Computed values

Ti3Cu4SiGe (space group #189) / OFR2 (remark: doubtful: it includes the strain energy of another functional's geometry) / energy relative to the P-6 ordering 1.272 meV per atom
Zr3PtNiAgAl3 (space group #189) / HSE06 (remark: doubtful: it includes the strain energy of another functional's geometry) / energy relative to the P-6 ordering -6.982 meV per atom